{"formula": "RbHfAsS", "sg": "R3m", "xc": "r2SCAN meta-GGA", "density ρ [g/cm³]": 6.00, "energy relative to competing phases [meV atom⁻¹]": 32, "atomisation energy per atom [eV/atom]": 4.56}
{"formula": "Ba4TiBi4", "sg": "C2/c, No. 15", "xc": "r2SCAN+rVV10", "average volume per atom [Å3/atom]": 41.8}
{"formula": "Li3Al2SbTe2Br2", "sg": "I-4m2, No. 119", "xc": "r2SCAN+rVV10", "average volume per atom [Å3/atom]": 27.5}
{"formula": "MgPtO2(OH)2", "sg": "P6_3/m, No. 176", "xc": "r2SCAN meta-GGA", "density ρ [g/cm³]": 4.98, "energy relative to competing phases [meV atom⁻¹]": 72, "atomisation energy per atom [eV/atom]": 4.30}
{"formula": "Ru8Zn2Si6H", "sg": "Pm, No. 6", "case": "spin-restricted", "xc": "r2SCAN meta-GGA", "ΔEf [eV/atom]": -0.43}
{"formula": "L21 Co2TaAl", "xc": "r2SCAN meta-GGA", "ΔEf [eV/atom]": -0.50}
{"formula": "NaAgGa2O4", "sg": "Pc, No. 7", "case": "Zn-for-Ga substitution (Zn_Ga)", "xc": "derived from HSE06, and from the study of a defect (r2SCAN, against HSE06's band edges, with one trapped carrier's self-interaction removed)", "ΔE between dopant acceptor level EA and nearest band edge [eV]": 1.28}
{"formula": "Li3Ta8Ir8Al3Sn3Ge2(11-20) slab", "sg": "R3m, No. 160", "xc": "r2SCAN meta-GGA", "specific surface energy [J/m2]": 2.32}